Computed values

MEAM (force field) predicts that the (110) surface of Co₃Cu (P4/mmm, #123) (3.5-Å-thick slab) has a surface energy γ of 1.80 J m⁻². DFT (PBEsol) predicts that the (010) surface of Ta₃Al (Cmcm, #63) (9.5-Å-thick slab) has a surface energy γ of 2.74 J m⁻². DFT (PBEsol) predicts that the (010) surface of AlNbO4 (C2/c) (10.1 Å film) has a surface energy γ of 1.73 J m⁻². WC gives the (111) surface of Pd₆Zn₂B (Fm3̄m, #225) (13.7-Å-thick slab) (remark: doubtful: it includes the strain energy of another functional's geometry) a surface energy γ of 1.61 J m⁻². r²SCAN+D3(BJ)-ATM predicts that the (110) surface of Sc₄ZrAg₅ (P4/mmm, #123) (4.7-Å-thick slab) has a surface energy γ of 1.45 J m⁻². optPBE-vdW predicts that the (010) surface of Hf2NbVN4 (Cm) (4.7 Å film) (remark: doubtful: it includes the strain energy of another functional's geometry) has a surface energy γ of 2.73 J m⁻². DFT (r2SCAN) predicts that the (110) surface of ScZr3Cu4 (P4/mmm) (4.5 Å film) has a surface energy γ of 1.59 J m⁻². hybrid DFT (HSE06) predicts that the (112̄0) surface of W₂RuIr₄Cu (P3m1, #156) (6.8-Å-thick slab) (remark: doubtful: it includes the strain energy of another functional's geometry) has a surface energy γ of 3.27 J m⁻². vdW-DF gives the (112̄0) surface of LaYNi₄Sn₂ (P6̄m2, #187) (8.7-Å-thick slab) (remark: doubtful: it includes the strain energy of another functional's geometry) a surface energy γ of 1.25 J m⁻². DFT (PBEsol) predicts that the (112̄0) surface of AgBr₃ (R3̄m, #166) (8.4-Å-thick slab) has a surface energy γ of 0.07 J m⁻². DFT (PBEsol) predicts that the (100) surface of In₂GaAs₃ (Cmc2₁, #36) (8.2-Å-thick slab) has a surface energy γ of 0.49 J m⁻². PET-OMat-S (machine-learned potential) predicts that the (101) surface of WFe₅Al₄ (P4/mmm, #123) (11.3-Å-thick slab) has a surface energy γ of 2.44 J m⁻². hybrid DFT (HSE06) predicts that the (110) surface of YbPb (P4/mmm, #123) (12.5-Å-thick slab) (remark: doubtful: it includes the strain energy of another functional's geometry) has a surface energy γ of 0.50 J m⁻². hybrid DFT (HSE06) gives the (100) surface of Tl₂ZnF₄ (I4/mmm, #139) (8.2-Å-thick slab) a surface energy γ of 0.18 J m⁻². SevenNet-l3i5 (machine-learned potential) gives the (101) surface of silver aluminum selenide (AgAlSe₂) (P4₂/m, #84) (17.2-Å-thick slab) a surface energy γ of 0.28 J m⁻². hybrid DFT (HSE06) gives the (110) surface of Sc₃NiZn₂ (P4/mmm, #123) (4.6-Å-thick slab) (remark: doubtful: it includes the strain energy of another functional's geometry) a surface energy γ of 1.38 J m⁻².